Simulation summary

At the r2SCAN ΔSCF on HSE06 geometries level, a Si atom (bonded to 1 F at 1.58 Å and 3 O at 1.60 to 1.62 Å; bonded to the added F; 3.6 Å into the amorphous SiO2 from the interface) at a Si dangling bond (backed by three O) with added F (charge 0; 3.9 Å into the amorphous SiO2 from the interface) in a stack of SiO₂/Si(001) (model 3) (remark: atoms' shifts narrowly missed their lab check; one small model of the interface; the frozen core made Si's shifts 12% too large in test molecules) shows a core-level Si 2p binding-energy shift (relative to the same atom without the defect) of 0.89 eV.